Formula & Symmetry & Case & Method & Superconducting transition temperature at a doping of 0.05 holes per atom [K] & T$_{c}$ (anisotropic, 0.05 holes/atom) [K] & Electron-phonon coupling strength at a hole concentration of 0.05 per atom & ω$_{log}$ at 0.05 holes/atom [meV] \\
\hline
CCdN$_{2}$ & #166 & carriers: holes, per-atom: 0.05 & DFT-PBEsol & 0.0 & 0.0 & 0.19 & 21.1 \\